| Formula | Space group | System | Functional | Workfunction [eV] |
|---|---|---|---|---|
| hexagonal Zr3Cu4Ge2 | P-62m, #189 | (0001)-oriented surface, Cu3Ge2-terminated, with Zr3Cu beneath | DFT (r2SCAN) | 4.9 |
| orthorhombic Sc2Pt | Pnma, #62 | (100)-oriented surface, Sc-terminated, with Sc and Pt beneath | DFT (r2SCAN) | 3.0 |
| tetragonal Nb3Si2 | P4/mbm, #127 | (100)-oriented surface, Nb-terminated, with Si beneath | DFT (r2SCAN) | 3.3 |
| orthorhombic TiNiSi | Pnma | (001) surface, ending in Ni over Si | DFT (r2SCAN) | 4.4 |
| Y2PTe | P63/mmc | (10-11) surface, ending in Y over P | r2SCAN+rVV10 | 2.9 |
| cubic YRh2 | Fd-3m, #227 | (110)-oriented surface, Rh-terminated, with YRh beneath | DFT (r2SCAN) | 4.1 |
| triclinic Ge7Si25 | P1, #1 | (110)-oriented surface, Ge4Si4-terminated, with Ge2Si6 beneath | DFT (r2SCAN) | 5.1 |
| Bi3IrO7 | Cmcm | (011) surface, ending in O over 2 O | DFT (r2SCAN) | 4.9 |